{"compound": "Al_Hf–V_O pair at the 180° domain wall lying in the (010) plane of the polar o-phase (Pca2₁) of HfO2", "system": "Pbca-type DW (tetragonal-mode reversal, no polar-layer shift), charge state +1, complex at (0, 0, 0) and (0.25, -0.25, 0.25) of the nonpolar parent, 3-coordinate O site, 53 Å² of DW per complex", "method": "PBEsol on r2SCAN+rVV10 geometries", "remark": "not checked against measurements; uncorrected for its images' field, which can attract the wall", "binding energy to the wall (positive if they attract) [eV]": -0.003, "size of its energy difference between the two domains [eV]": 0.272}
{"compound": "Y in place of Hf paired with a vacancy of O at the 180° domain wall on (100) in polar orthorhombic (Pca21) Hf0.5Zr0.5O2", "system": "with the tetragonal pattern kept and the polar layers in register, cations ordered in planes that alternate along c, charge +1, defect at (0, 0, 0) and (0.25, -0.25, -0.25) of the non-polar parent's cell, 3-fold O site, one defect per 51 Å² of wall", "method": "LDA on r2SCAN+rVV10 geometries", "remark": "not checked against measurements; the wall slides freely from some places; the fixed cell favours places midway through a step; the wall is held partway through a step, so it depends on the defects' spacing; uncorrected for its images' field, which can attract the wall", "binding energy to the wall (positive if they attract) [eV]": 0.584}
{"compound": "Al_Hf defect at the head-to-tail 90° (011) domain wall in Pca21 Hf0.5Zr0.5O2", "system": "a twin that exchanges b and c, by the operation (a,c,b), cations ordered in planes that alternate along a, charge -1, defect at (0, 0, 0) of the non-polar parent's cell, one defect per 75 Å² of wall", "method": "HSE06 on r2SCAN+rVV10 geometries", "remark": "not checked against measurements; the periodic cell distorts the wall's potential step; the wall slides freely from some places; uncorrected for its images' field, which can attract the wall", "binding energy to the wall (positive if they attract) [eV]": 0.239}
{"compound": "N_O point defect in R3c LiNbO3, located at the 180° domain wall with wall plane (11-20)", "system": "Y-type wall, q = -1, defect at (0.625, 0.875, 0.25) in the rhombohedral cell of the paraelectric parent, 82 Å² of wall per defect", "method": "LDA on r2SCAN+rVV10 geometries", "remark": "not checked against measurements; the two domains differ here, though by symmetry they shouldn't; uncorrected for its images' field, which can attract the wall", "binding energy to the wall (positive if they attract) [eV]": -0.008, "size of its energy difference between the two domains [eV]": 0.029}
{"compound": "pair of Mg and Hf atoms, each substituting for Al, at the 180° domain wall on the (10-10) plane of wurtzite AlN", "system": "zigzag inversion domain boundary IDB*, charge state 0, defect at fractional coordinates (0.333, 0.667, 0) and (-0.333, 0.333, -0.5) of the non-polar parent cell, one defect per 93 Å² of wall", "method": "PBEsol on r2SCAN+rVV10 geometries", "remark": "not checked against measurements", "binding energy to the wall (positive if they attract) [eV]": 0.053, "size of its energy difference between the two domains [eV]": 0.073}
{"compound": "La in place of Hf at the head-to-tail 90° domain wall on (011) in polar orthorhombic (Pca21) HfO2", "system": "a twin that exchanges b and c, by the operation (a,c,b), charge -1, defect at (0.5, 0.5, 0) of the non-polar parent's cell, one defect per 74 Å² of wall", "method": "LDA on r2SCAN+rVV10 geometries", "remark": "not checked against measurements; the two domains differ here, though by symmetry they shouldn't; the periodic cell distorts the wall's potential step; the wall slides freely from some places; uncorrected for its images' field, which can attract the wall", "binding energy to the wall (positive if they attract) [eV]": 0.420}
{"compound": "Hf substituting for Al at the 180° domain wall on (21-30) in wurtzite AlN", "system": "kinked IDB* (one kink per 2½ cells) advancing by kink motion, +4% biaxial strain in the plane normal to the polar axis, defect charge +1, wall area per defect 83 Å²", "method": "r2SCAN on r2SCAN+rVV10 geometries", "remark": "not checked against measurements; uncorrected for its images' field, which can attract the wall", "binding energy to the wall (positive if they attract) [eV]": 0.126, "size of its energy difference between the two domains [eV]": 0.000}
{"compound": "Zr substituting for Al at the 180° domain wall on (10-10) in wurtzite AlN", "system": "inversion domain boundary of zigzag IDB* type, charge state +1, wall area per defect 185 Å²", "method": "LDA on r2SCAN+rVV10 geometries", "remark": "not checked against measurements; uncorrected for its images' field, which can attract the wall", "binding energy to the wall (positive if they attract) [eV]": 0.057, "size of its energy difference between the two domains [eV]": 0.000}
{"compound": "Sc in place of Ga paired with Sc in place of Ga at the 180° domain wall on (21-30) in wurtzite GaN", "system": "an IDB* with a kink every 2½ cells, whose step moves those kinks, charge 0, defect at (0.333, 0.667, 0) and (-0.667, -0.333, 0) of the non-polar parent's cell, one defect per 87 Å² of wall", "method": "PBEsol on r2SCAN+rVV10 geometries", "remark": "not checked against measurements", "binding energy to the wall (positive if they attract) [eV]": 0.119, "size of its energy difference between the two domains [eV]": 0.000}
{"compound": "Sc in place of Hf paired with a vacancy of O at the 180° domain wall on (010) in polar orthorhombic (Pca21) Hf0.5Zr0.5O2", "system": "with the tetragonal pattern reversed and the polar layers in register, which is locally Pbca, cations ordered in planes that alternate along c, charge +1, defect at (0, 0, 0) and (0.25, -0.25, 0.25) of the non-polar parent's cell, 3-fold O site, one defect per 53 Å² of wall", "method": "r2SCAN+rVV10", "remark": "not checked against measurements; uncorrected for its images' field, which can attract the wall", "binding energy to the wall (positive if they attract) [eV]": 0.003, "size of its energy difference between the two domains [eV]": 0.000}
{"compound": "Al in place of Ga at the 180° domain wall on (21-30) in wurtzite GaN", "system": "an IDB* with a kink every 2½ cells, whose step moves those kinks, charge 0, one defect per 87 Å² of wall", "method": "HSE06 on r2SCAN+rVV10 geometries", "remark": "not checked against measurements", "binding energy to the wall (positive if they attract) [eV]": 0.062, "size of its energy difference between the two domains [eV]": 0.000}
{"compound": "O in place of N at the 180° domain wall on (10-10) in wurtzite AlN", "system": "the zigzag inversion boundary IDB*, charge +1, one defect per 185 Å² of wall", "method": "r2SCAN+rVV10", "remark": "not checked against measurements; uncorrected for its images' field, which can attract the wall", "binding energy to the wall (positive if they attract) [eV]": 0.136, "size of its energy difference between the two domains [eV]": 0.000}
{"compound": "Ta_Li point defect in R3c LiNbO3, located at the 180° domain wall with wall plane (11-20)", "system": "Y-type wall, q = +4, defect at (0.25, 0.25, 0.25) in the rhombohedral cell of the paraelectric parent, 82 Å² of wall per defect", "method": "HSE06 on r2SCAN+rVV10 geometries", "remark": "not checked against measurements; a deeper place may be missing; uncorrected for its images' field, which can attract the wall", "binding energy to the wall (positive if they attract) [eV]": 0.074}
{"compound": "pair of B and Sc atoms, each substituting for Al, at the 180° domain wall on the (11-20) plane of wurtzite AlN", "system": "inversion domain boundary of armchair type, boundary area per complex 107 Å², charge state 0, constituents at (0.333, 0.667, 0) and (-0.333, 0.333, -0.5) in the nonpolar reference structure", "method": "r2SCAN+rVV10", "remark": "not checked against measurements", "binding energy to the wall (positive if they attract) [eV]": 0.093, "size of its energy difference between the two domains [eV]": 0.096}
{"compound": "vacancy of oxygen at the 180-degree domain wall on (100) in polar orthorhombic (Pca21) HfO2", "system": "3-coordinate O site, defect at (0.25, 0.75, 0.25) of the nonpolar prototype cell, charge state +2, one per 51 Å² of a wall that preserves the tetragonal pattern and polar-layer registry", "method": "r2SCAN+rVV10", "remark": "not checked against measurements; the defect changes its form as the wall passes; a layer can be half reversed, so the wall's places are only nominal; the wall slides freely from some places; the fixed cell favours places midway through a step; the wall is held partway through a step, so it depends on the defects' spacing; uncorrected for its images' field, which can attract the wall", "binding energy to the wall (positive if they attract) [eV]": 0.691}
{"compound": "Sc_Al + O_N complex at the (21-30)-plane 180° domain wall in wurtzite AlN", "system": "IDB* model, kink interval 2½ cells, step mechanism: kink motion, charge: +1, sites: (0.333, 0.667, 0) and (-0.333, 0.333, 0) in nonpolar parent cell coordinates, wall area per defect: 123 Å²", "method": "r2SCAN on r2SCAN+rVV10 geometries", "remark": "not checked against measurements; uncorrected for its images' field, which can attract the wall", "binding energy to the wall (positive if they attract) [eV]": 0.199, "size of its energy difference between the two domains [eV]": 0.000}